Compound & Case & Functional & Hirshfeld charge of the C atom (in the top atomic layer) [e] & Hirshfeld charge of the C atom (in the second atomic layer) [e] & Hirshfeld charge of the C atom (in the third atomic layer (between the dimer rows)) [e] & Hirshfeld charge of the C atom (in the fourth atomic layer (between the dimer rows)) [e] & Hirshfeld charge of the C atom (in the fourth atomic layer (under a dimer row)) [e] & Hirshfeld charge of the C atom (in the sixth atomic layer) [e] \\
\hline
clean Si(001)-2×1, strained by −3.0% in its plane & neutral C atom on Si's site, 2.22 nm² cell & r²SCAN+rVV10 & -0.32 & -0.28 & -0.26 & -0.26 & -0.27 & -0.26 \\